formula & space group & case & method & remark & result \\
\hline
amorphous Si3N4 with 4.3 NH2 and 4.3 NH per 100 Å² of surface & - & reaction [C4H7O2]* + MoO2Cl2 → Cl* + [C4H7O2]MoO2Cl at a full inhibitor layer of butanoic acid (bound by nPrCOOH + NH2* → C4H7O2* + NH3; 4.3 per nm²), less one molecule per cell,, lateral cell area: 1.16 nm² & r2SCAN+rVV10 & not checked against measurements; its edge-sharing tetrahedra may be unusually reactive; one patch of a glass that a learned potential made; the slab has a lower form & reaction energy with the products still adsorbed, referenced to the separated reactants -0.14 eV; ΔE_rxn (separated reactants → separated products) 0.65 eV \\
4H-CSi & - & (B_C–B_C) defect complex, 4H polytype, charge +1, spin 1/2, on the quasi-cubic site of C and the quasi-cubic site of C, about C1 symmetry, nucleus: C with 4 Si at 1.88 to 1.90 Å, 3.24 Å from the atom with the most spin & DD-PBE0 on HSE06 geometries & probably depends on the cell's size & isotropic HFCC for ¹³C 3.47 MHz; b(¹³C) (where A∥ = a + 2b) 4.79 MHz; Voronoi atomic spin population ρ 0.041 electrons \\
amorphous Al2O3 with 7.2 OH per nm² & - & surface O atom (bonded to 2 H and Al; donating an H bond to O; 0.7 Å below the adsorbate-free surface's top heavy atom) beside reacted HF (split into F (on Al) and H (on O)), coverage 0.90 per nm² & HSE06 ΔSCF on r2SCAN+rVV10 geometries & its lab check passed, but had no case like this; one small patch, and a learned potential made the glass; the surface is metastable, as it has a lower form; other products may be lower & binding energy Eb of the oxygen 1s level with respect to the vacuum level of the surface without adsorbates (calibrated to one measured line) 539.32 eV; ΔEB(O 1s) relative to the substrate line 3.33 eV \\
an isolated pair of neutral Mg and Kr atoms & - & lowest electronic state found, head-on collision, by centre-of-mass energy & scalar-relativistic PBE0 & not checked against measurements & distance of closest approach r0 at E = 1 eV 2.440 Å; distance of closest approach r0 at E = 3 eV 2.018 Å; distance of closest approach r0 at E = 10 eV 1.634 Å; distance of closest approach r0 at E = 30 eV 1.316 Å; distance of closest approach r0 at E = 100 eV 0.964 Å; distance of closest approach r0 at E = 300 eV 0.708 Å \\
the gas-phase dissociative ionization e⁻ + ZrS2 → ZrS⁺ + S + 2 e⁻ & - & - & r2SCAN-D4//ωB97X-D3(BJ) & not checked against measurements & minimum energy thermochemically required for the reaction at 0 K 12.11 eV \\
protonolysis reaction PtCl2(CO)2(g) + CH3OH(g) → Pt(CH3O)Cl(CO)2(g) + HCl(g) & - & - & CCSD(T)//ωB97X-D3(BJ) & the same calculation in ωB97M-V missed its lab check on activation energies; one step's saddle wasn't found in DFT; its basis overbinds saddles with such heavy atoms, so the barrier is probably too low & 298 K enthalpy of the transition structure for elementary step 1 of 2 on the singlet PES relative to infinitely separated reactants 99.1 kJ mol⁻¹ \\
GaAs(110) slab, initially bare, with Cl surface coverage of 17.7 atoms per square nanometre & - & lateral cell area of 1.35 nm² & RPBE//r2SCAN+rVV10 & a rebuilt layer, which a real surface needn't reach; r2SCAN+rVV10 missed its lab check on level shifts & shift of the vacuum level from the unmodified surface, relative to the potential deep in the slab 1.29 eV \\
dissociation step MoO2(NH)Cl(ad) → MoO2Cl(ad) + NH(ad) on β-Mo2N(001) with mixed Mo/N termination & - & - & rev-vdW-DF2 & - & transition-state Mo–N bond length for the bond being broken 2.90 Å; magnitude of the TS imaginary frequency with the slab atoms held fixed 210 cm-1; q_Bader(ads) at the TS -1.82 e; E_ZPE(TS) − E_ZPE(IS) -0.04 eV \\
gaseous InH2(NEt2)⁺ & - & doublet, cation of: (diethylamido)dihydridoindium & ωB97X-D3(BJ) & - & zero-point energy correction 4.085 eV \\
Mn5 cluster adsorbed on clean AlN(10-10) & - & energetically preferred 3D or upright adsorption geometry & r2SCAN+rVV10 & - & shortest Mn-Mn bond length in the cluster 2.51 Å; min. distance to a surface nitrogen atom 1.94 Å; sum of the Bader charges of the cluster atoms 1.32 e; total Hirshfeld spin moment of the cluster 4.7 Bohr magnetons; energy to detach the cluster from the support with its shape held frozen (positive if bound) 7.79 eV \\
Si & - & (Te_Si–O_i) defect complex, charge +2, C1 but nearly Cs symmetry, atom: the defect's O, with 2 Si as neighbours & r²SCAN & - & Einstein frequency along the stiffest axis (all other atoms fixed) 1032 cm-1; single-atom vibrational frequency along the axis of intermediate stiffness with all other atoms frozen 193 cm-1; lowest principal Einstein frequency of the atom with the rest of the lattice held fixed 135 cm-1 \\
OH-terminated amorphous HfO2 (6.7 OH nm⁻²) & - & reaction C3H9Si* + H2O → C3H10OSi + H* at a full inhibitor layer of (dimethylamino)trimethylsilane (bound by SiMe3(NMe2) + H* → SiC3H9* + C2H7N; 2.5 per nm²), lateral cell area: 1.19 nm² & HSE06-D3(BJ)//r2SCAN+rVV10 & r2SCAN+rVV10 missed its lab check on layers' densities and losses; one patch of a glass that a learned potential made & reaction energy with the products still adsorbed, referenced to the separated reactants -0.24 eV; ΔE_rxn (separated reactants → separated products) 0.59 eV; reaction energy for desorption of the gaseous product 0.83 eV \\
a single Mo adatom on bare MgO(100) & - & - & HSE06+D3(BJ)//r2SCAN+rVV10 & the same calculation in r2SCAN+rVV10 missed its lab check on metal adatoms & adatom binding energy relative to the free atom (negative = bound) -0.843 eV \\
elementary step SiH2F2* + * → SiH2F* + F* on NbSi2(10-12) with Si termination & - & - & r2SCAN+rVV10//rev-vdW-DF2 & the same calculation in rev-vdW-DF2 missed its lab check & activation energy from the adsorbed reactant 0.60 eV; transition-state energy relative to the gas-phase reactant -0.36 eV \\
ZrO2 in the monoclinic P21/c phase with cation-site fractions of 6.25% La and 6.25% Al and a compensating O-site vacancy fraction of 3.12% & - & no applied stress, one SQS realization with cell contents Zr28La2Al2O62 & HSE06 on r2SCAN+rVV10 geometries & not checked against measurements; the polar phase is strongly distorted & energy relative to the polar orthorhombic Pca2_1 phase -32.2 meV per formula unit \\
EtI adsorbed on bare α-MoO3(010) & - & coverage 0.77 per nm², intact & ωB97M-V//r2SCAN+rVV10 & not checked against measurements & ΔE_ads (negative means binding) -0.35 eV \\
reaction Ni(cyclo[CCHCHCHCH])(CH2CHCH2)* → Ni(CH2CHCH2)* + cyclo[CCHCHCHCH]* on Ni/Si-terminated NiSi(111) & - & - & optB88-vdW//rev-vdW-DF2 & the same calculation in rev-vdW-DF2 missed its lab check; the barrier may be far too high, as the path may not begin at the reactant's lowest pose; DFT didn't follow the whole path & activation energy from the adsorbed reactant 0.49 eV \\
α-AlF3(01-12) with one extra AlF3 formula unit & - & ligand transfer F* + Si(CH3)4 → CH3* + SiF(CH3)3, which hands CH3 to the added Al atom (originally bonded to 5 F), lateral cell area of 1.92 nm² & transition-state theory on rev-vdW-DF2//r2SCAN+rVV10 & r2SCAN+rVV10 missed its lab check on barriers; a higher saddle may lie on the way; the barrier may be largely the molecule's release from another site & lg(k/s⁻¹) at 150 °C, reactant already adsorbed -2.0; lg(k/s⁻¹) at 250 °C, reactant already adsorbed 1.0; lg(k/s⁻¹) at 350 °C, reactant already adsorbed 3.0 \\
IrCl2 + CH3Cl abstraction channel of the gas-phase IrCl3 + CH3 reaction & - & - & r2SCAN-D4//ωB97X-D3(BJ) & the same calculation in ωB97M-V missed its lab check on transition metals' reaction enthalpies; strong spin-orbit coupling is left out & ΔHr(T = 298 K) -76.1 kJ mol⁻¹ \\
antipolar Pbca phase of ZrO2 with 12.5% cation-site Sc and 6.25% anion-site F substitution & - & no applied stress, one SQS realization with cell contents Zr28Sc4O60F4 & HSE06 on r2SCAN+rVV10 geometries & not checked against measurements & offset of the highest occupied level from that of the polar Pca2_1 phase, aligned at the anions -0.10 eV; anion-aligned conduction band edge, with the polar Pca21 phase's conduction band edge as zero -0.13 eV \\
cubic BN & - & Ga_B defect, 1 × 10²⁰ neutral defects per cubic centimeter & PBEsol (partly with r2SCAN force constants) + T-matrix and Boltzmann transport & the same calculation in r2SCAN missed its lab check & average phonon-defect scattering rate at 3 THz due to force-constant changes only 0.041 ns⁻¹; average phonon-defect scattering rate at 4 THz due to force-constant changes only 0.14 ns⁻¹; average phonon-defect scattering rate at 6 THz due to force-constant changes only 0.84 ns⁻¹; average phonon-defect scattering rate at 8 THz due to force-constant changes only 3.7 ns⁻¹; average phonon-defect scattering rate at 12 THz due to force-constant changes only 53 ns⁻¹; average phonon-defect scattering rate at 16 THz due to force-constant changes only 92 ns⁻¹ \\
polar orthorhombic (Pca21) ZrO2 with Ge on 3.12% of the cation sites and uncompensated vacancies on 3.12% of the O sites & - & stress-free, one quasi-random Zr31GeO62 cell & GGA-PBEsol & not checked against measurements & calculated electronic band gap (counting any defect levels) 1.81 eV \\
fully strained (unrelaxed in-plane) epitaxial Fe layer on Mo(100) & - & - & GGA-PBEsol & the same calculation in r2SCAN+rVV10 missed its lab check on wetting & differential formation energy per atom of monolayer 1, unstrained bulk metal reference (wetting if negative) -0.17 eV; differential formation energy per atom of monolayer 2 (reference: unstrained bulk metal) 0.16 eV; differential formation energy per atom of monolayer 3 (reference: unstrained bulk metal) 0.17 eV; surface energy change Δγ at 1 ML, with the film metal referenced to its bulk -0.28 J m⁻²; binding energy per atom of the first monolayer relative to free atoms (positive = bound) 5.83 eV; energy change per atom on swapping the first monolayer with the substrate's outermost layer 0.50 eV \\
MoSi2 & I4/mmm & free-standing 1.13 nm thick (110) film, 5 atomic layers, 300 K, current along [1-10] & RPBE on rescaled r2SCAN geometries & not checked against measurements & ballistic conductance per unit width G/W 5.66 G₀/nm; ballistic conductance per unit cross-sectional area 0.384 ×10¹⁵ S/m²; ballistic conductance per unit area relative to bulk 3.32; conductivity relative to bulk at the same constant relaxation time 2.37 \\
bare (111) face of Cu & - & one impact of a neutral 50 eV Ar atom, at normal incidence, aiming point 0.1 Å from the highest Cu atom, line of incidence 0.10 Å from surface Cu and 1.36 Å from Cu at a depth of 2.1 Å, substrate at 0 K & r2SCAN+rVV10 on r2SCAN geometries & not checked against measurements; a longer run might end differently; one trajectory, not a mean; too near zero to tell its sign & E_final − E_initial (relaxed slab + outgoing species at rest vs. untouched slab + free projectile) 0.07 eV \\
near-interface As dangling-bond trap with Al, Ga and In back bonds (one of each) for Al2O3 on As-terminated In0.5Ga0.5As(001) & - & 1.1 Å into the In0.5Ga0.5As from interface 1, the upper As-terminated (001) face of In0.5Ga0.5As against Al2O3, total charge -1, reaction: As-H + H in a bond of the channel → bare As + H2 & r²SCAN & one path at one site in one model; the bonds that change differ from those named; the H2 is bound to the site; the end is hardly a minimum; not checked against measurements & barrier height for the reverse reaction 0.01 eV; reaction energy 1.21 eV \\
gas-phase dipolar dissociation e⁻ + As(SiH3)3 → As(SiH3)2⁻ + SiH3⁺ + e⁻ & - & - & B2GP-PLYP-D3(BJ)//ωB97X-D3(BJ) & not checked against measurements & minimum energy thermochemically required for the reaction at 0 K 8.79 eV \\
bare W(110) slab & - & Mo(CO)6 adsorbed on a full inhibitor layer of butylphosphonic acid (bound by BuPO3H2 → PC4H10O3* + ½ H2; 5.4 per nm²), lateral cell area: 1.48 nm² & optB88-vdW//r2SCAN+rVV10 & not checked against measurements & energy change on adsorption of the intact molecule (negative if bound) -0.68 eV \\
the reaction Al(acac)* → Al* + acac* on Rh(211) & - & acac: acetylacetonate & harmonic transition-state theory on r2SCAN+rVV10//rev-vdW-DF2 & the same calculation in rev-vdW-DF2 missed its lab check on barriers; the slab's lower magnetic state isn't used & base-10 logarithm of the forward reaction rate constant in s⁻¹ at 200 °C -5.4; base-10 logarithm of the forward reaction rate constant in s⁻¹ at 300 °C -2.1; base-10 logarithm of the forward reaction rate constant in s⁻¹ at 400 °C 0.2; log₁₀(k_−1/s⁻¹), reverse step, per site with θ = 1 for each reacting adsorbate, T = 300 °C 4.3 \\
HI adsorbed on TiN(111) with a full monolayer of NH at the next N lattice sites & - & coverage 1.08 per nm², reacted: split into I (unbound) and H (on N), 1 I-H bond opened & rev-vdW-DF2 & not checked against measurements; an idealized termination; other products may be lower & ΔE_ads, reactive, from the gas phase (exothermic < 0) -1.03 eV \\
HfSiO4 & I41/amd & La on Hf's site, charge -1, atom: Si with 4 O at 1.61 to 1.63 Å, 3.1 Å from the defect & r2SCAN ΔSCF & such values missed their lab check; the frozen core may make Si's shifts 10 to 20% too large & Si 2p core-level binding energy shift from the defect-free crystal -0.49 eV; Si 2p BE shift due to initial-state effects, relative to the perfect lattice -0.49 eV; final-state term of the Si 2p CLS (referenced to the defect-free bulk) 0.00 eV \\
(101) surface of α-cristobalite SiO2 with Si-CH3 groups at a coverage of 4.9 nm⁻² & - & surface Si atom (bonded to 3 O, and to O of the adsorbate; 2.3 Å below the adsorbate-free surface's top heavy atom) beside reacted O3 (turned into CH3O3 (with CH3 from the slab, on Si)), θ = 0.61 nm⁻² & HSE06 ΔSCF on r2SCAN+rVV10 geometries & its lab check passed, but had no case like this; other products may be lower & binding energy Eb of the silicon 2p3/2 level with respect to the vacuum level of the surface without adsorbates (calibrated to one measured line) 107.73 eV; ΔEB(Si 2p3/2) relative to the substrate line 0.27 eV \\